{"formula": "Ba6Sr2CaAl6O18", "sg": "R-3m", "case": "temperature: 600", "xc": "Boltzmann equation in PET-MAD, on a structure that the potential relaxed and DFT didn't", "mean ratio of phonon linewidth to phonon frequency at 600 K from the Boltzmann equation with MLIP force constants [%]": 8.70}